Computed values

Within PBEsol + non-self-consistent spin-orbit coupling on rescaled r2SCAN geometries, an isolated [100] nanowire with a diameter of 0.81 nm, made of ZrAl$_{3}$ (No. 139) (D0₂₃ structure, 12 atoms per repeat unit, composition Al$_{9}$Zr$_{3}$, 300 K, current along the wire axis) (remark: not checked against measurements; functionals differ widely on its moments; its moments gain little, and may vanish with more k-points) is found to have a Sharvin conductance of 4.63 G₀, a ballistic conductance per unit cross-sectional area of 0.698 ×10¹⁵ S/m², an area-normalized ballistic conductance relative to bulk of 1.58 and a σ/σ$_{bulk}$ (same constant τ) of 0.732.
Within RPBE on rescaled r2SCAN geometries, a free-standing 1.01 nm diameter [100] nanowire of TiAl (P4/mmm) (indices of the four-atom cell, 20 atoms per repeat, as Al10Ti10, 300 K, current along the wire) (remark: not checked against measurements) is found to have a Sharvin conductance of 3.28 G₀, a ballistic conductance per unit cross-sectional area of 0.307 ×10¹⁵ S/m², an area-normalized ballistic conductance relative to bulk of 0.362, a σ/σ$_{bulk}$ (same constant τ) of 0.139 and a majority-spin ballistic conductance fraction G$_{maj}$/(G$_{maj}$ + G$_{min}$) of 62 %.
An isolated [110] nanowire with a diameter of 1.04 nm, made of TaC (No. 225) (24-atom Ta$_{12}$C$_{12}$ repeat unit, axial transport at 300 K) was studied in DFT (r2SCAN) (remark: not checked against measurements; another spin state competes), where its ballistic conductance for a Fermi level shift of -0.2 eV equals 8.29 G₀, its ballistic conductance for a Fermi level shift of -0.1 eV equals 5.48 G₀, its ballistic conductance for a Fermi level shift of +0.1 eV equals 4.89 G₀ and its ballistic conductance for a Fermi level shift of +0.2 eV equals 5.05 G₀.
Within PBEsol + non-self-consistent spin-orbit coupling on rescaled r2SCAN geometries, a free-standing 0.44 nm diameter [10-10] nanowire of Pt2Al3 (P-3m1) (7 atoms per repeat, as Al4Pt3, 300 K, current along the wire) (remark: not checked against measurements; partly reconstructed from the ideal cut; gapped, so only thermal carriers conduct and the value is very unsure) is found to have a Sharvin conductance of 0.0679 G₀, a ballistic conductance per unit cross-sectional area of 0.0345 ×10¹⁵ S/m², an area-normalized ballistic conductance relative to bulk of 0.0727 and a σ/σ$_{bulk}$ (same constant τ) of 0.0289.
Within RPBE on rescaled r2SCAN geometries, an isolated [001] nanowire with a diameter of 1.28 nm, made of TiSi$_{2}$ (No. 70) (axes chosen so that a < b < c, 78-atom Ti$_{26}$Si$_{52}$ repeat unit, axial transport at 300 K) (remark: not checked against measurements; partly reconstructed from the ideal cut; functionals differ widely on its moments) is found to have a ballistic conductance for a Fermi level shift of -0.2 eV of 2.14 G₀, a ballistic conductance for a Fermi level shift of -0.1 eV of 2.07 G₀, a ballistic conductance for a Fermi level shift of +0.1 eV of 1.77 G₀ and a ballistic conductance for a Fermi level shift of +0.2 eV of 2.27 G₀.
An isolated [110] nanowire with a diameter of 1.18 nm, made of Al$_{3}$Os$_{2}$ (No. 139) (35-atom Al$_{21}$Os$_{14}$ repeat unit, axial transport at 300 K) was studied in PBEsol on rescaled r2SCAN geometries (remark: not checked against measurements; partly reconstructed from the ideal cut; its moments gain little, and may vanish with more k-points), where its ballistic conductance for a Fermi level shift of -0.2 eV equals 6.11 G₀, its ballistic conductance for a Fermi level shift of -0.1 eV equals 5.41 G₀, its ballistic conductance for a Fermi level shift of +0.1 eV equals 5.51 G₀ and its ballistic conductance for a Fermi level shift of +0.2 eV equals 5.85 G₀.
Within RPBE on rescaled r2SCAN geometries, an isolated [001] nanowire with a diameter of 0.59 nm, made of ZrSi$_{2}$ (No. 63) (6-atom Zr$_{2}$Si$_{4}$ repeat unit, axial transport at 300 K) (remark: not checked against measurements) is found to have a Sharvin conductance of 2.63 G₀, a ballistic conductance per unit cross-sectional area of 0.732 ×10¹⁵ S/m², an area-normalized ballistic conductance relative to bulk of 1.92, a σ/σ$_{bulk}$ (same constant τ) of 1.65 and a majority-spin ballistic conductance fraction G$_{maj}$/(G$_{maj}$ + G$_{min}$) of 81 %.
Within RPBE on rescaled r2SCAN geometries, a free-standing 1.52 nm diameter [100] nanowire of ScAl (Pm-3m) (32 atoms per repeat, as Al16Sc16, 300 K, current along the wire) (remark: not checked against measurements) is found to have a ballistic conductance for a Fermi level shift of -0.2 eV of 9.28 G₀, a ballistic conductance for a Fermi level shift of -0.1 eV of 9.48 G₀, a ballistic conductance for a Fermi level shift of +0.1 eV of 10.6 G₀ and a ballistic conductance for a Fermi level shift of +0.2 eV of 9.95 G₀.
An isolated [100] nanowire with a diameter of 0.78 nm, made of Mo$_{3}$Si (No. 223) (16-atom Mo$_{12}$Si$_{4}$ repeat unit, axial transport at 300 K) was studied in DFT (r2SCAN) (remark: not checked against measurements; magnetic here, unlike the bulk, perhaps spuriously), where its Sharvin conductance equals 4.77 G₀, its ballistic conductance per unit cross-sectional area equals 0.773 ×10¹⁵ S/m², its area-normalized ballistic conductance relative to bulk equals 0.936, its σ/σ$_{bulk}$ (same constant τ) equals 0.649 and its majority-spin ballistic conductance fraction G$_{maj}$/(G$_{maj}$ + G$_{min}$) equals 44 %.
An isolated [001] nanowire with a diameter of 1.54 nm, made of HfSi$_{2}$ (No. 63) (42-atom Hf$_{14}$Si$_{28}$ repeat unit, axial transport at 300 K) was studied in PBEsol + non-self-consistent spin-orbit coupling on rescaled r2SCAN geometries (remark: not checked against measurements; partly reconstructed from the ideal cut), where its ballistic conductance for a Fermi level shift of -0.2 eV equals 8.84 G₀, its ballistic conductance for a Fermi level shift of -0.1 eV equals 6.57 G₀, its ballistic conductance for a Fermi level shift of +0.1 eV equals 5.59 G₀ and its ballistic conductance for a Fermi level shift of +0.2 eV equals 6.51 G₀.
An isolated [100] nanowire with a diameter of 0.76 nm, made of HfN (No. 225) (18-atom Hf$_{9}$N$_{9}$ repeat unit, axial transport at 300 K) was studied in PBEsol + non-self-consistent spin-orbit coupling on rescaled r2SCAN geometries (remark: not checked against measurements), where its ballistic conductance for a Fermi level shift of -0.2 eV equals 5.09 G₀, its ballistic conductance for a Fermi level shift of -0.1 eV equals 5.87 G₀, its ballistic conductance for a Fermi level shift of +0.1 eV equals 7.44 G₀ and its ballistic conductance for a Fermi level shift of +0.2 eV equals 8.98 G₀.
A free-standing 0.95 nm diameter [001] nanowire of PtSi (Pnma) (28 atoms per repeat, as Pt14Si14, 300 K, current along the wire) was studied in PBEsol + non-self-consistent spin-orbit coupling on rescaled r2SCAN geometries (remark: not checked against measurements; partly reconstructed from the ideal cut; gapped, so only thermal carriers conduct and the value is very unsure), where its Sharvin conductance equals 0.660 G₀, its ballistic conductance per unit cross-sectional area equals 0.0727 ×10¹⁵ S/m², its area-normalized ballistic conductance relative to bulk equals 0.186 and its σ/σ$_{bulk}$ (same constant τ) equals 0.0373.
An isolated [110] nanowire with a diameter of 1.33 nm, made of TiAl$_{3}$ (No. 139) (Al3Ti-type (D022), 48 atoms per axial period, composition Al$_{36}$Ti$_{12}$, 300 K, transport along the wire) was studied in PBEsol on rescaled r2SCAN geometries (remark: not checked against measurements), where its Sharvin conductance equals 6.10 G₀, its ballistic conductance per unit cross-sectional area equals 0.341 ×10¹⁵ S/m², its area-normalized ballistic conductance relative to bulk equals 0.697, its σ/σ$_{bulk}$ (same constant τ) equals 0.246 and its majority-spin ballistic conductance fraction G$_{maj}$/(G$_{maj}$ + G$_{min}$) equals 57 %.